Simulation summary

crystal & symmetry & case & method & remark & surface energy γ [J/m2] \\
\hline
V-phase AlSc2Si2 & - & (110)-oriented surface & r²SCAN & - & 1.46 \\
Pb2O3 & P2_1/c & (10-2)-oriented surface & r²SCAN & - & 0.48 \\
α-Cr2O3 & - & (0001)-oriented surface & r²SCAN & - & 1.87 \\
Hf6Zn6N & Fd-3m & (110) surface & r²SCAN & - & 1.97 \\
GaNiZr & P-62m & (10-11)-oriented surface, spin polarisation off & r²SCAN & - & 2.00 \\
Pd2V & Immm & (001)-oriented surface & r²SCAN & - & 1.87 \\
GaZnPS & R3m & (01-18)-oriented surface & r2SCAN+rVV10 & - & 0.87 \\
ZrCuGe2 & P4/nmm & (112) surface & r²SCAN & - & 1.54 \\
Zr3Ga5 & Cmcm & (112) surface & r²SCAN & - & 1.58 \\
Ni16MgCa2 & R3m & (01-12)-oriented surface & r²SCAN & - & 1.82 \\
pyrochlore Sn2Bi2O7 & Fd-3m & (110)-oriented surface & r²SCAN & may be polar & 1.19 \\
D03 AlFe3 & - & (331)-oriented surface & r²SCAN & - & 2.29 \\
Y2Mo3Si4 & P21/c & (100) surface & r²SCAN & - & 1.62 \\
Cr2TbSi2C & P4/mmm & (001)-oriented surface & r²SCAN & - & 1.75 \\
Hf3ZrO8 & P2 & (010) surface & r²SCAN & - & 1.45 \\
LiNi4Cd8 & I4/mmm & (100) surface, no spin & r²SCAN & - & 0.96 \\